Calculations on the reaction Ru(C2H5)(Cp)* → Ru(Cp)* + C2H5* on Ru(0001) with optB88-vdW//rev-vdW-DF2 (remark: the same calculation in rev-vdW-DF2 missed its lab check; no saddle, as the path falls straight to the products) yield a barrier along the proposed path, relative to the adsorbed reactant of 0.23 eV.
Calculations on MoO(CH2CHCHCH2)* → Mo(CH2CHCHCH2)* + O* on Mo(110) with optB88-vdW//rev-vdW-DF2 (remark: the same calculation in rev-vdW-DF2 missed its lab check; close to its periodic image, so may depend on the cell's size; no saddle was found on the path) yield a barrier along the proposed path, relative to the adsorbed reactant of 0.67 eV.